Compound, Symmetry, Case, Functional, Remark, Lowest optical phonon frequency at Γ (imaginary shown as negative) [1/cm]
2H-WSSe, P63mc, "+2% biaxial strain in the (0001) plane, other dimensions held", PET-OMat-S+D3(BJ) (machine-learned potential), -, 21.83
hexagonal diamond Si, P63/mmc, -2.25% biaxial strain in the (0001) plane, revPBE, -, 105.8
aluminum monoselenide (AlSe), I4/mcm, -, PET-OMAD-S (machine-learned potential), -, -135.1
SiNiGe, P63/mmc, -, PET-OMat-S (machine-learned potential), -, -126.3
AuCu2Cl3, P3m1, -, PET-OMAD-S (machine-learned potential), -, -53.96
ReO3-type tungsten(VI) oxide, -, +2% biaxial strain in the (001) plane, DFT-PBEsol, doubtful, -349.3
titanium orthosilicate (TiSiO4), Cmmm, -, PET-OMat-S (machine-learned potential), -, 91.76
Zn4TeSe3, P-43m, -, MACE-MPA-0 (machine-learned potential), -, 55.24
ordered InP0.875As0.125, R3, -, GFN1-xTB (tight binding), -, 35.31
Ge3C, P-4m2, -, GFN1-xTB (tight binding), -, 78.18
FeCoPtNi, P4mm, -, EAM (force field), -, 139.1
indium (In), I41/amd, -, PET-MAD-S 1.6 (machine-learned potential), -, -27.17
Mg2PBr, P3m1, -, PET-MAD-S 1.6 (machine-learned potential), -, 79.09
ordered Pb2Sn0.25Si0.25Ge0.5, I4/mmm, -, DFT (LDA), -, 33.53
Cs2RbInF6, Fm-3m, -, DFT-PBE, -, -55.22
ordered Ge0.75Si0.25, P3m1, -, DFT-PBEsol, -, 57.59
CsRe2P2, I4/mmm, on the lattice of CsMn2P2, DFT-PBEsol, -, 79.23
α-germanium telluride, R3m, +0.75% biaxial strain in the (0001) plane, PET-OMat-S (machine-learned potential), -, 92.14
ordered MgSn0.5Ge0.5O3, R3, -, MACE-MPA-0 (machine-learned potential), -, 159.4
ordered RuGe0.5Si0.5, Pmn21, -, DFT-PBE, -, 119.5
ordered Sn0.5Ge0.5O2, Cmmm, -1% biaxial strain in the (001) plane, PET-OMat-S (machine-learned potential), -, 100.9
bismuth telluroiodide (BiTeI), -, ultrathin sheet, PET-OMAD-S (machine-learned potential), -, 62.46
t-hafnia, -, at 2 GPa, MACE-MPA-0+D3(BJ) (machine-learned potential), -, 92.05
In3PAs2, Imm2, -, DFT (LDA), -, 52.47